When the gas-phase formation of TaCl<sub>3</sub>I<sub>2</sub> and HCl from TaCl<sub>4</sub>I and HI by protonolysis is calculated with ωB97M-V//ωB97X-D3(BJ) (remark: this method missed its lab check on activation energies), the enthalpy of activation at 298 K (singlet pathway, from separated reactants) is 32.4 kJ mol⁻¹.
When the gas-phase protolysis Rh(EtCp)(chd) + PH3 → Rh(PH2)(chd) + EtCpH (EtCpH: 1-ethylcyclopentadiene, chd: 1,3-cyclohexadiene) is calculated with PBE0-D3(BJ)//ωB97X-D3(BJ) (remark: the same calculation in ωB97M-V missed its lab check on activation energies; the saddle lies below the separated products), the enthalpy of activation at 298 K (singlet pathway, from separated reactants) is 91.4 kJ mol⁻¹.
When the gas-phase formation of BBr(CH<sub>3</sub>)<sub>2</sub> and CH<sub>4</sub> from B(CH<sub>3</sub>)<sub>3</sub> and HBr by protonolysis is calculated with PW6B95-D3(BJ)//ωB97X-D3(BJ) (remark: the same calculation in ωB97M-V missed its lab check on activation energies), the enthalpy of activation at 298 K (singlet pathway, from separated reactants) is 62.6 kJ mol⁻¹.
We ran PW6B95-D3(BJ)//ωB97X-D3(BJ) on the protolytic ligand exchange Al(CH<sub>3</sub>CH(CH<sub>3</sub>)O)(CH<sub>3</sub>)F + HF → Al(CH<sub>3</sub>CH(CH<sub>3</sub>)O)F<sub>2</sub> + CH<sub>4</sub> in the gas phase (remark: the same calculation in ωB97M-V missed its lab check on activation energies) and found that its enthalpy of activation at 298 K (singlet pathway, from separated reactants) is -17.2 kJ mol⁻¹.
When the reaction of RhCl3 with PH3 to form Rh(PH2)Cl2 and HCl in the gas phase is calculated with PBE0-D3(BJ)//ωB97X-D3(BJ) (remark: the same calculation in ωB97M-V missed its lab check on activation energies; the saddle lies below the separated products; a ground state's spin is unsure), the enthalpy of activation at 298 K (singlet pathway, from separated reactants) is -101.2 kJ mol⁻¹.
When the gas-phase protolysis Pt(CH3)3Cp + N2H4 → Pt(NH2NH)(CH3)2Cp + CH4 is calculated with r2SCAN-D4//ωB97X-D3(BJ) (remark: the same calculation in ωB97M-V missed its lab check on activation energies), the enthalpy of activation at 298 K (singlet pathway, from separated reactants) is 144.3 kJ mol⁻¹.
We ran r2SCAN-D4//ωB97X-D3(BJ) on the gas-phase formation of TaCl<sub>2</sub>I<sub>3</sub> and HI from TaClI<sub>4</sub> and HCl by protonolysis (remark: the same calculation in ωB97M-V missed its lab check on activation energies) and found that its enthalpy of activation at 298 K (singlet pathway, from separated reactants) is 4.0 kJ mol⁻¹.
We ran r2SCAN-D4//ωB97X-D3(BJ) on the metathesis reaction RhCl(PF3)2 + SiH2I2 → RhI(PF3)2 + SiH2ClI in the gas phase (remark: not checked against measurements; the saddle lies below the separated products) and found that its enthalpy of activation at 298 K (singlet pathway, from separated reactants) is -58.5 kJ mol⁻¹.
When the gas-phase formation of Ti(OH)<sub>2</sub>F<sub>2</sub> and HF from Ti(OH)F<sub>3</sub> and H<sub>2</sub>O by protonolysis is calculated with CCSD(T)//ωB97X-D3(BJ) (remark: the same calculation in ωB97M-V missed its lab check on activation energies; the saddle lies below the separated products; its basis overbinds saddles with such heavy atoms, so the barrier is probably too low), the enthalpy of activation at 298 K (singlet pathway, from separated reactants) is 27.8 kJ mol⁻¹.
When the gas-phase oxidative addition Pt(CH3)2(CO)2 + CH4 → PtH(CH3)3(CO)2 is calculated with PBE0-D3(BJ)//ωB97X-D3(BJ) (remark: the same calculation in ωB97M-V missed its lab check on activation energies), the enthalpy of activation at 298 K (singlet pathway, from separated reactants) is 225.3 kJ mol⁻¹.
We ran ωB97M-V//ωB97X-D3(BJ) on the gas-phase reaction Hf(MeCp)2(CH3)2 + SiF(OH)(OSiH3)2 → Hf(OSiF(OSiH3)2)(MeCp)2(CH3) + CH4 (second reactant: a molecular model of a silanol beside a fluoride; surface modeled: silica) (remark: not checked against measurements) and found that its enthalpy of activation at 298 K (singlet pathway, from separated reactants) is 1.1 kJ mol⁻¹.
We ran PBE0-D3(BJ)//ωB97X-D3(BJ) on the vapor-phase conversion of WOF<sub>4</sub> and SiH<sub>3</sub> into WOF<sub>3</sub> and SiH<sub>3</sub>F by an abstraction mechanism (remark: the same calculation in ωB97M-V missed its lab check on activation energies; a lower saddle may exist; strong spin-orbit coupling is left out) and found that its 298 K activation enthalpy for the doublet channel measured from the separated-reactant asymptote is 14.7 kJ mol⁻¹.
When the gas-phase abstraction Cu(iPr-amd) + NH2 → Cu(CH3CH(CH3)NC(CH3)NC(CH3)CH3) + NH3 (iPr-amd: N,N'-diisopropylacetamidinate) is calculated with ωB97M-V//ωB97X-D3(BJ) (remark: this method missed its lab check on activation energies; the saddle lies below the separated products), the 298 K activation enthalpy for the doublet channel measured from the separated-reactant asymptote is -113.3 kJ mol⁻¹.
We ran r2SCAN-D4//ωB97X-D3(BJ) on the oxidative addition reaction Pt(CH<sub>2</sub>CHCH<sub>2</sub>)<sub>2</sub> + CH<sub>3</sub>OH → PtH(CH<sub>2</sub>CHCH<sub>2</sub>)<sub>2</sub>(CH<sub>3</sub>O) in the gas phase (remark: the same calculation in ωB97M-V missed its lab check on activation energies) and found that its enthalpy of activation at 298 K (singlet pathway, from separated reactants) is 157.3 kJ mol⁻¹.
When the homogeneous gas reaction in which SiHCl<sub>2</sub>CH<sub>3</sub> and Al(CH<sub>3</sub>)<sub>3</sub> swap ligands to yield SiCl<sub>2</sub>(CH<sub>3</sub>)<sub>2</sub> and AlH(CH<sub>3</sub>)<sub>2</sub> is calculated with CCSD(T)//ωB97X-D3(BJ) (remark: not checked against measurements), the enthalpy of activation at 298 K (singlet pathway, from separated reactants) is 85.2 kJ mol⁻¹.
When the homogeneous gas reaction in which SiH<sub>3</sub>I and BH<sub>3</sub> swap ligands to yield SiH<sub>4</sub> and BH<sub>2</sub>I is calculated with r2SCAN-D4//ωB97X-D3(BJ) (remark: not checked against measurements), the enthalpy of activation at 298 K (singlet pathway, from separated reactants) is 25.4 kJ mol⁻¹.
When the protonolysis channel of the gas-phase RhF<sub>6</sub> + CH<sub>3</sub>C(O)OH reaction leading to Rh(CH<sub>3</sub>C(O)O)F<sub>5</sub> + HF is calculated with ωB97M-V//ωB97X-D3(BJ) (remark: this method missed its lab check on activation energies), the ΔH‡(298 K) from separated reactants on the quartet surface is -32.1 kJ mol⁻¹.
When the gas-phase ligand exchange AlH(CH3CH(CH3)O)(CH3) + SiH4 → AlH2(CH3CH(CH3)O) + SiH3CH3 is calculated with r2SCAN-D4//ωB97X-D3(BJ) (remark: not checked against measurements), the enthalpy of activation at 298 K (singlet pathway, from separated reactants) is 92.9 kJ mol⁻¹.